SnAuMgSc (Pmmm); r²SCAN; unscreened plasma energy of free electrons: 5.33 eV; least unscreened plasma energy over polarisations: 4.86 eV; lowest plasmon: 13.12 eV; sunlight absorbed by an opaque piece: 41 %; daylight through a 10 nm film: 22 %; width of hyperbolic range: 0.00 eV
Zr3PtN (Cmcm); r²SCAN; unscreened plasma energy of free electrons: 3.46 eV; least unscreened plasma energy over polarisations: 3.13 eV; lowest plasmon: 14.00 eV; plasmonic quality −ε1/ε2 at 633 nm: 0.01; sunlight absorbed by an opaque piece: 45 %; daylight through a 10 nm film: 25 %
IrTbGe₂ (Immm); r²SCAN; unscreened plasma energy of free electrons: 3.26 eV; least unscreened plasma energy over polarisations: 2.28 eV; lowest plasmon: 17.62 eV; sunlight absorbed by an opaque piece: 51 %; daylight through a 10 nm film: 30 %; width of hyperbolic range: 0.00 eV
Li2CuSn (F-43m); r²SCAN; unscreened plasma energy of free electrons: 6.82 eV; lowest plasmon: 2.26 eV; width of clear window above plasmon: 0.50 eV; plasmonic quality −ε1/ε2 at 633 nm: 4.0; sunlight absorbed by an opaque piece: 29 %; daylight through a 10 nm film: 88 %
MoZrP (P6̄2m); r²SCAN; unscreened plasma energy of free electrons: 2.41 eV; least unscreened plasma energy over polarisations: 2.02 eV; lowest plasmon: 21.10 eV; sunlight absorbed by an opaque piece: 48 %; daylight through a 10 nm film: 15 %; width of hyperbolic range: 0.00 eV
InSm₂Ge₂ (P4/mbm); r²SCAN; unscreened plasma energy of free electrons: 3.47 eV; least unscreened plasma energy over polarisations: 3.18 eV; lowest plasmon: 14.33 eV; sunlight absorbed by an opaque piece: 45 %; daylight through a 10 nm film: 20 %; width of hyperbolic range: 0.00 eV
Sc₂PTe (R3m); r²SCAN; unscreened plasma energy of free electrons: 2.99 eV; least unscreened plasma energy over polarisations: 1.40 eV; lowest plasmon: 0.87 eV; interband onset: 0.94 eV; width of clear window above plasmon: 0.06 eV; sunlight absorbed by an opaque piece: 60 %
Sc₂LiTe₃ (Immm); r²SCAN+rVV10; unscreened plasma energy of free electrons: 3.07 eV; least unscreened plasma energy over polarisations: 2.41 eV; lowest plasmon: 1.18 eV; width of clear window above plasmon: 0.07 eV; sunlight absorbed by an opaque piece: 68 %; daylight through a 10 nm film: 55 %
Au₉Ag₂Mg (P4/mmm); r²SCAN; unscreened plasma energy of free electrons: 7.52 eV; least unscreened plasma energy over polarisations: 7.24 eV; plasmonic quality −ε1/ε2 at 633 nm: 4.2; sunlight absorbed by an opaque piece: 19 %; daylight through a 10 nm film: 58 %; width of hyperbolic range: 0.00 eV
AuRhSb₄ (P2₁/c); r²SCAN; unscreened plasma energy of free electrons: 2.28 eV; least unscreened plasma energy over polarisations: 2.10 eV; lowest plasmon: 16.42 eV; sunlight absorbed by an opaque piece: 41 %; daylight through a 10 nm film: 13 %; width of hyperbolic range: 0.00 eV
Ga₄In₃Zn₂ (C2/m); r²SCAN; unscreened plasma energy of free electrons: 7.71 eV; least unscreened plasma energy over polarisations: 7.08 eV; lowest plasmon: 12.35 eV; plasmonic quality −ε1/ε2 at 633 nm: 1.9; sunlight absorbed by an opaque piece: 13 %; daylight through a 10 nm film: 12 %
Bi₂Cu₂Sr (P2₁/m); r²SCAN+rVV10; unscreened plasma energy of free electrons: 4.30 eV; least unscreened plasma energy over polarisations: 2.35 eV; lowest plasmon: 12.31 eV; sunlight absorbed by an opaque piece: 47 %; daylight through a 10 nm film: 28 %; width of hyperbolic range: 0.26 eV
ZnGa7Al4 (P-1); r²SCAN; unscreened plasma energy of free electrons: 10.83 eV; least unscreened plasma energy over polarisations: 10.25 eV; lowest plasmon: 14.39 eV; plasmonic quality −ε1/ε2 at 633 nm: 3.3; sunlight absorbed by an opaque piece: 7 %; daylight through a 10 nm film: 8 %
Sc2ZrAl (I4/mmm); r²SCAN; unscreened plasma energy of free electrons: 2.51 eV; least unscreened plasma energy over polarisations: 2.25 eV; lowest plasmon: 14.43 eV; plasmonic quality −ε1/ε2 at 633 nm: 0.00; sunlight absorbed by an opaque piece: 42 %; daylight through a 10 nm film: 21 %
PtMg₂LaSi (I4mm); r²SCAN; unscreened plasma energy of free electrons: 4.39 eV; least unscreened plasma energy over polarisations: 4.16 eV; lowest plasmon: 12.72 eV; plasmonic quality −ε1/ε2 at 633 nm: 0.28; sunlight absorbed by an opaque piece: 43 %; daylight through a 10 nm film: 26 %
MgPt3Cu2 (Cmmm); r²SCAN; unscreened plasma energy of free electrons: 6.00 eV; least unscreened plasma energy over polarisations: 5.00 eV; plasmonic quality −ε1/ε2 at 633 nm: 0.46; sunlight absorbed by an opaque piece: 33 %; daylight through a 10 nm film: 27 %; width of hyperbolic range: 0.00 eV
CuPtCa (Imma); r²SCAN; unscreened plasma energy of free electrons: 4.04 eV; least unscreened plasma energy over polarisations: 3.77 eV; lowest plasmon: 9.53 eV; plasmonic quality −ε1/ε2 at 633 nm: 0.37; sunlight absorbed by an opaque piece: 39 %; daylight through a 10 nm film: 29 %
RhCo₂YSi₂ (Imma); r²SCAN; unscreened plasma energy of free electrons: 2.77 eV; least unscreened plasma energy over polarisations: 1.88 eV; lowest plasmon: 18.89 eV; plasmonic quality −ε1/ε2 at 633 nm: 0.03; sunlight absorbed by an opaque piece: 46 %; daylight through a 10 nm film: 28 %
AgPd₃Ca₂ (P6₃/mmc); r²SCAN; unscreened plasma energy of free electrons: 3.57 eV; lowest plasmon: 8.59 eV; plasmonic quality −ε1/ε2 at 633 nm: 0.13; sunlight absorbed by an opaque piece: 42 %; daylight through a 10 nm film: 29 %; width of hyperbolic range: 0.00 eV
Ca3Pt2Zn9 (Immm); r²SCAN; unscreened plasma energy of free electrons: 4.63 eV; least unscreened plasma energy over polarisations: 4.01 eV; lowest plasmon: 12.15 eV; plasmonic quality −ε1/ε2 at 633 nm: 0.99; sunlight absorbed by an opaque piece: 28 %; daylight through a 10 nm film: 32 %
AuPd₇P₂ (I4/mmm); r²SCAN; unscreened plasma energy of free electrons: 4.50 eV; least unscreened plasma energy over polarisations: 4.34 eV; plasmonic quality −ε1/ε2 at 633 nm: 0.29; sunlight absorbed by an opaque piece: 39 %; daylight through a 10 nm film: 32 %; width of hyperbolic range: 0.00 eV
IrMn₅ (Cmmm); r²SCAN; unscreened plasma energy of free electrons: 3.36 eV; least unscreened plasma energy over polarisations: 2.36 eV; lowest plasmon: 12.80 eV; sunlight absorbed by an opaque piece: 45 %; daylight through a 10 nm film: 17 %; width of hyperbolic range: 0.00 eV
PtRhNiZr (Pmmm); r²SCAN; unscreened plasma energy of free electrons: 4.33 eV; least unscreened plasma energy over polarisations: 3.90 eV; lowest plasmon: 13.57 eV; sunlight absorbed by an opaque piece: 44 %; daylight through a 10 nm film: 10 %; width of hyperbolic range: 0.00 eV
Mn₂TaTi₃ (P4/mmm); r²SCAN; unscreened plasma energy of free electrons: 4.82 eV; least unscreened plasma energy over polarisations: 3.05 eV; lowest plasmon: 10.86 eV; sunlight absorbed by an opaque piece: 41 %; daylight through a 10 nm film: 21 %; width of hyperbolic range: 0.00 eV
Ni₄ZrB (P6/mmm); r²SCAN; unscreened plasma energy of free electrons: 3.81 eV; least unscreened plasma energy over polarisations: 3.22 eV; lowest plasmon: 9.08 eV; plasmonic quality −ε1/ε2 at 633 nm: 0.34; sunlight absorbed by an opaque piece: 34 %; daylight through a 10 nm film: 21 %
Ga₂PdMg₈ (C2/m); r²SCAN; unscreened plasma energy of free electrons: 5.10 eV; least unscreened plasma energy over polarisations: 4.57 eV; lowest plasmon: 12.24 eV; plasmonic quality −ε1/ε2 at 633 nm: 0.64; sunlight absorbed by an opaque piece: 27 %; daylight through a 10 nm film: 14 %
In₂Rh₃La (P6/mmm); r²SCAN; unscreened plasma energy of free electrons: 4.93 eV; least unscreened plasma energy over polarisations: 3.74 eV; lowest plasmon: 9.78 eV; sunlight absorbed by an opaque piece: 44 %; daylight through a 10 nm film: 31 %; width of hyperbolic range: 0.00 eV
MoTi₂ (I4/mmm); r²SCAN; unscreened plasma energy of free electrons: 4.63 eV; least unscreened plasma energy over polarisations: 3.50 eV; lowest plasmon: 10.67 eV; sunlight absorbed by an opaque piece: 40 %; daylight through a 10 nm film: 18 %; width of hyperbolic range: 0.00 eV
Sn₄Ga₂Ba₃ (C2/m); r²SCAN; unscreened plasma energy of free electrons: 2.98 eV; least unscreened plasma energy over polarisations: 2.65 eV; lowest plasmon: 10.81 eV; sunlight absorbed by an opaque piece: 57 %; daylight through a 10 nm film: 27 %; width of hyperbolic range: 0.00 eV
Al₁₁Hf₅ (P4mm); r²SCAN; unscreened plasma energy of free electrons: 3.58 eV; least unscreened plasma energy over polarisations: 1.96 eV; lowest plasmon: 16.71 eV; sunlight absorbed by an opaque piece: 41 %; daylight through a 10 nm film: 18 %; width of hyperbolic range: 0.00 eV
PtMo₅Nb₆ (Immm); r²SCAN; unscreened plasma energy of free electrons: 4.62 eV; least unscreened plasma energy over polarisations: 4.34 eV; lowest plasmon: 11.40 eV; plasmonic quality −ε1/ε2 at 633 nm: 0.34; sunlight absorbed by an opaque piece: 33 %; daylight through a 10 nm film: 15 %
ZnNi₂Th (R3̄m); r²SCAN; unscreened plasma energy of free electrons: 4.69 eV; least unscreened plasma energy over polarisations: 3.81 eV; lowest plasmon: 14.07 eV; plasmonic quality −ε1/ε2 at 633 nm: 0.17; sunlight absorbed by an opaque piece: 37 %; daylight through a 10 nm film: 22 %